## the reaction CH3CH2OH* → CH3CH2O* + H* on Ru(0001) precovered with 9.8 CO per nm², 1.02 nm² cell
optB88-vdW//rev-vdW-DF2 results
remark: the same calculation in rev-vdW-DF2 missed its lab check on clean surfaces' barriers; the barrier may be too high, as the path starts above the reactants' lowest state
transition-state energy relative to the adsorbed reactant: 1.11 eV
E_TS − E(separately adsorbed products): 1.41 eV
ΔE_TS relative to the clean surface (gas-phase reference for both): 0.04 eV

## reaction Ni(CH2CHCH2)2* → Ni(CH2CHCH2)* + CH2CHCH2* on Si-terminated NiSi2(111) whose surface already holds 5.2 CH2CHCH2 per nm², 1.15 nm² surface supercell
r2SCAN+rVV10//rev-vdW-DF2 results
remark: the same calculation in rev-vdW-DF2 missed its lab check on clean surfaces' barriers; the surface itself rearranges; it may split as it lands; the layer has a lower arrangement that the search missed; the layer rearranges into a higher form than its reference, and a lower one may exist; the search may have missed a lower arrangement of the layer
transition-state energy relative to the adsorbed reactant: 0.61 eV

## the reaction Al(acac)(CH3)* → Al(CH3)* + acac* on Al-terminated NiAl(100), acac: acetylacetonate
r2SCAN+rVV10//rev-vdW-DF2 results
remark: the same calculation in rev-vdW-DF2 missed its lab check
transition-state energy relative to the adsorbed reactant: 1.15 eV

## RhCl(PF3)2* → Rh(PF3)2* + Cl* on Rh(211) precovered with 7.3 CO/nm², 1.78 nm² surface supercell
RPBE//rev-vdW-DF2 results
remark: it may split as it lands
transition-state energy relative to the adsorbed reactant: 0.04 eV

## the reaction CH3OH* → CH3* + OH* on Mo(110) precovered with 4.5 N(CH3)2 per nm², 1.12 nm² cell
RPBE//rev-vdW-DF2 results
remark: the layer rearranges into a higher form than its reference, and a lower one may exist; only an estimate, as no saddle converged; the reactant is unbound in this method, so this means little
transition-state energy relative to the adsorbed reactant: 1.41 eV

## reaction AlH3(N(CH3)3)* → AlH3* + N(CH3)3* on Al/Rh-terminated RhAl(110) precovered with 3.0 CH2CHCH2 per nm², 1.01 nm² surface supercell
r2SCAN+rVV10//rev-vdW-DF2 results
remark: the same calculation in rev-vdW-DF2 missed its lab check on clean surfaces' barriers; only an estimate, as no saddle converged
transition-state energy relative to the adsorbed reactant: 0.82 eV
TS energy vs. gas-phase reactant: -1.94 eV
ΔE_TS relative to the clean surface (gas-phase reference for both): 0.70 eV

## dissociation of OH* into H* and O* on the Al-terminated ZrAl3(110) surface of the D0₂₃ phase
RPBE//rev-vdW-DF2 results
transition-state energy relative to the adsorbed reactant: 1.10 eV

## cleavage of CH3NC(CH2)NCH3* into CH3NC(CH2)NCH2* and H* on the Al/Cu-terminated (101) surface of θ-phase CuAl2
r2SCAN+rVV10//rev-vdW-DF2 results
remark: the same calculation in rev-vdW-DF2 missed its lab check
transition-state energy relative to the adsorbed reactant: 1.03 eV

## CH2CCHC* → CH2C* + CHC* on Ir(111) precovered with 3.9 N atoms/nm², 1.03 nm² surface supercell
optB88-vdW//rev-vdW-DF2 results
remark: the same calculation in rev-vdW-DF2 missed its lab check on clean surfaces' barriers
transition-state energy relative to the adsorbed reactant: 1.46 eV
E_TS − E(separately adsorbed products): 1.01 eV
ΔE_TS relative to the clean surface (gas-phase reference for both): 0.80 eV

## decomposition of SiHCl3* to SiHCl2* + Cl* on Ni/Si-terminated NiSi(111) preloaded with 1.9 (EtCp)/nm², 1.54 nm² surface supercell
RPBE//rev-vdW-DF2 results
remark: the layer rearranges into a higher form than its reference, and a lower one may exist; the reactant is unbound in this method, so this means little
transition-state energy relative to the adsorbed reactant: 1.38 eV

## reaction Si2H6* → SiH3SiH2* + H* on Si-terminated C54-TiSi2(111) precovered with 3.9 (Cp) per nm², 1.82 nm² surface supercell
rev-vdW-DF2 results
remark: this method missed its lab check on clean surfaces' barriers; the layer has a lower arrangement that the search missed; the saddle has no imaginary mode on a rigid slab; getting through the layer probably has a higher barrier
transition-state energy relative to the adsorbed reactant: 0.73 eV
TS energy vs. gas-phase reactant: 0.39 eV

## the reaction C2H4* → CH2CH* + H* on Hf/N-terminated HfN(100)
RPBE//rev-vdW-DF2 results
transition-state energy relative to the adsorbed reactant: 1.15 eV
TS energy vs. gas-phase reactant: 0.62 eV

## surface reaction CH2CCC(ads) → CHCCC(ads) + H(ads) on ScSi(010) with mixed Sc/Si termination (c < a < b)
optB88-vdW//rev-vdW-DF2 results
remark: the same calculation in rev-vdW-DF2 missed its lab check
transition-state energy relative to the adsorbed reactant: 1.10 eV

## reaction Al(iPr-amd)(CH3)* → Al(CH3)* + iPr-amd* on Al/Cu-terminated η2-CuAl(001) (axes b < c < a), iPr-amd: N,N'-diisopropylacetamidinate
optB88-vdW//rev-vdW-DF2 results
remark: the same calculation in rev-vdW-DF2 missed its lab check; the barrier may be far too high, as the path may not begin at the reactant's lowest pose
transition-state energy relative to the adsorbed reactant: 1.40 eV

## reaction Ru(C6H6)(chd)* → Ru(cyclo[CH2CHCHCHCHCH])(C6H6)* + H* on Al-terminated RuAl(100) precovered with 6.2 CH3 per nm², 1.61 nm² cell, chd: 1,3-cyclohexadiene
rev-vdW-DF2 results
remark: this method missed its lab check on clean surfaces' barriers
transition-state energy relative to the adsorbed reactant: 0.88 eV
ΔE_TS relative to the clean surface (gas-phase reference for both): -0.03 eV

## surface reaction cyclo[CH(SiH2)CHCHCHCH]* → (Cp)* + SiH2* over the (110) surface of tetragonal MoSi2, Mo/Si-terminated
r2SCAN+rVV10//rev-vdW-DF2 results
remark: the same calculation in rev-vdW-DF2 missed its lab check
transition-state energy relative to the adsorbed reactant: 0.81 eV

## the reaction SiCl4* → SiCl3* + Cl* on Si-terminated TaSi2(10-12) precovered with 3.9 N(CH3)2 per nm², 1.53 nm² cell
rev-vdW-DF2 results
remark: this method missed its lab check on clean surfaces' barriers; the barrier may be too low, as DFT didn't follow the whole path
transition-state energy relative to the adsorbed reactant: 1.16 eV
TS energy vs. gas-phase reactant: 0.78 eV